First-principles data

Within r²SCAN, MgIr4Sn6 [I-42m] is found to have a N(E_F) of 0.18 per eV per atom.
Ni₆SnSb [#25] was studied in r²SCAN, where its N(E_F) equals 0.63 per eV per atom.
Hf4GaC2Bi [P-6m2] was studied in r²SCAN, where its N(E_F) equals 0.26 per eV per atom.
Rb₂MnIr₃O₁₂ [#166] was studied in r²SCAN, where its N(E_F) equals 0.46 per eV per atom.
Within r²SCAN, Au3Zn4 [Immm] is found to have a N(E_F) of 0.24 per eV per atom.
Within r²SCAN, SrZrPd₂Sb₂ [#164] is found to have a N(E_F) of 0.48 per eV per atom.
MgTa₃Fe₈ [#156] was studied in r²SCAN, where its N(E_F) equals 0.70 per eV per atom.
Ba₈Sn₂P [#12] was studied in r²SCAN, where its N(E_F) equals 0.39 per eV per atom.
ordered LaGe₀.₅Si₁.₅ [#69] was studied in r²SCAN, where its N(E_F) equals 0.66 per eV per atom.
Within r²SCAN, LaPd₄Al₆ [#187] is found to have a N(E_F) of 0.38 per eV per atom.
Y2ScAu2 [P4/mbm] was studied in r²SCAN, where its N(E_F) equals 1.04 per eV per atom.
CuGeSiP₃ [#8] was studied in r²SCAN, where its N(E_F) equals 0.039 per eV per atom.